Simulation summary

* reaction Ru(dmbd)(CO)3* → Ru(dmbd)(CO)2* + CO* on Ru(0001) precovered with 0.6 dmbd per nm², 1.59 nm² cell, dmbd: 2,3-dimethylbutadiene: harmonic transition-state theory on optB88-vdW//rev-vdW-DF2 (remark: the same calculation in rev-vdW-DF2 missed its lab check on clean surfaces' barriers; may be too fast, as any rise to the separated fragments isn't counted) log10 of the probability of reaction per impinging gas molecule at 300 °C, provided the layer does not block it 0.0
* NH3(ads) → NH2(ads) + H(ads) on Mo(110) at a CH2CHCH2 precoverage of 1.8 nm⁻², supercell area of 1.12 nm²: harmonic transition-state theory on r2SCAN+rVV10//rev-vdW-DF2 (remark: the same calculation in rev-vdW-DF2 missed its lab check on clean surfaces' barriers; any barrier to entering the layer is left out) log10 of the probability of reaction per impinging gas molecule at 300 °C, provided the layer does not block it 0.0